Simulation summary

Task: estimate the PET-OMat-S (machine-learned potential) result for CsRbPdIBr5 [Imm2] (+3% shear strain between [010] and [100]).
Answer: strain energy 0.458 meV atom⁻¹ and τ 0.133 GPa

Q: What does revPBE give for cubic perovskite PbTiO3?
A: The calculated electronic band gap is 1.6 eV.

Q: What does AM05 give for Mg2HfSiO6 [Cc]?
A: The effective mass of electrons is 0.44 m_0.

Q: What does PBE0@PBE give for MgZn5S6 [P3m1] (keeping the CdZn5S6 lattice)?
A: The calculated electronic band gap is 4.1 eV.

Q: What does MACE-MPA-0 (machine-learned potential) give for Rb2FBr [P4/mbm] (-1% uniaxial strain along [100])?
A: The strain energy is 0.278 meV atom⁻¹ and the uniaxial stress (+ tensile, − compressive) is -0.278 GPa.

Task: estimate the GGA-PBE result for Ti3MoSi8 [Amm2].
Answer: D(E) averaged from about 0.4 eV below to about 0.4 eV above EF 0.420 states/eV per atom

Task: estimate the r²SCAN result for KFe2As2 [I4/mmm] (+0.5% uniaxial strain along [100]).
Answer: magnetic moment per atom 0.5 μB/atom

Q: What does DFT-LDA give for CuGaO2 [P3m1]?
A: The D(E) averaged from about 0.2 eV below to about 0.2 eV above EF is 0.447 states/eV per atom, the average vF is 1.359 10⁵ m/s and the highest spin moment of any atom is 0.000 Bohr magnetons.

Q: What does SCAN give for VMoSi2 [Pmmm]?
A: The volume per atom is 13 Å3/atom.

Task: estimate the PET-OMAD-S (machine-learned potential) result for PbTi2HfS6 [P4/mmm].
Answer: volume per atom 19 Å3/atom

Task: estimate the DFT-LDA result for PtPdSi [F-43m] (-3% uniaxial strain along [001]).
Answer: D(E) averaged from about 0.2 eV below to about 0.2 eV above EF 0.386 states/eV per atom, average vF 7.471 10⁵ m/s, strain energy 3.481 meV atom⁻¹ and uniaxial stress (+ tensile, − compressive) -4.927 GPa

Q: What does SevenNet-0+D3(BJ) (machine-learned potential) give for InGaSeTe [P-6m2] (+3.6% uniaxial strain along [11-20]) (remark: without LO-TO splitting)?
A: The highest Γ-point phonon frequency is 238 1/cm.

Task: estimate the SevenNet-0 (machine-learned potential) result for TiGeO4 [Cmmm] (remark: without LO-TO splitting).
Answer: highest Γ-point phonon frequency 745 1/cm

Task: estimate the GGA-PBEsol result for La3YN [Pm-3m].
Answer: formation energy from the elements -0.5 eV/atom

Task: estimate the optB88-vdW result for InBi3Te3 [R3m] (+2% isotropic strain within the (0001) plane) (remark: doubtful: the average over energy may be far from the value at the Fermi level itself, and can even change the other way).
Answer: D(E) averaged from about 0.2 eV below to about 0.2 eV above EF 0.341 states/eV per atom

Task: estimate the MACE-MPA-0 (machine-learned potential) result for a 2D sheet of BiInSe3 (biaxial strain ε∥ = +1.5%).
Answer: lowest ω_opt(Γ) (< 0 if imaginary) 10.93 1/cm

Task: estimate the GGA-PBEsol result for NaAgO2 [C2/m].
Answer: volume per atom 13 Å3/atom

Task: estimate the GGA-PBE result for WMoN2 [P3m1] (+0.5% uniaxial strain along [11-20]).
Answer: mean lateral strain ε_lat -0.153 %

Task: estimate the GGA-PBEsol result for Pt2GeSi [Pm].
Answer: D(E) averaged from about 0.4 eV below to about 0.4 eV above EF 0.213 states/eV per atom

Task: estimate the MACE-MPA-0+D3(BJ) (machine-learned potential) result for Ba3HfTi2O9 [Cmmm].
Answer: volume per atom 13 Å3/atom

Q: What does DFT-LDA give for Na4ZrCO6 [C2] (+1.5% biaxial strain in the (010) plane) (remark: doubtful)?
A: The harmonic mean of the directional hole effective masses is 4.306 m_0.

Q: What does vdW-DF2 give for InAl4Sb5 [R3m] (external pressure of 1 GPa)?
A: The harmonic mean of the directional hole effective masses is 0.167 m_0.

Task: estimate the r2SCAN+D4 result for AgMg2GaSe4 [Pmn21] (+2.4% isotropic strain within the (010) plane).
Answer: strain energy 7.209 meV atom⁻¹ and half-trace of the in-plane stress tensor (compression negative) 1.900 GPa

Task: estimate the GGA-PBEsol result for a sheet of GeYSbSe4 (on the lattice of GeBiSbSe4).
Answer: ionization potential 5.9 eV